Simulation summary

Q: What does r2SCAN+rVV10 give for Au2MgGd (I4/mmm, #139)?
A: The calculated density is 11.54 g/cm3, the crystal binding energy relative to isolated atoms is 4.14 eV atom⁻¹ and the density of states at the Fermi level is 0.519 per eV per atom.

Task: estimate the r2SCAN+D4 result for SeCl4O4 (P-3, #147).
Answer: calculated density 2.56 g/cm3 and E_compound − E_competing phases 200 meV/atom